clean (0001) surface of ruthenium, one impact of a neutral 25 eV Ar atom, 0° incidence along the surface normal, b = 1.49 Å and b = 1.54 Å for two top-layer Ru atoms, T_s = 0 K, when the projectile feels the largest force / r2SCAN molecular dynamics (remark: one trajectory, not a mean) / F_net on the projectile: 24.4 eV/Å / distance from the impinging particle to its closest ruthenium neighbor: 1.74 Å / depth of the impinging particle referenced to the topmost atom of the host (positive downwards): -0.74 Å / projectile kinetic energy E_k: 7.26 eV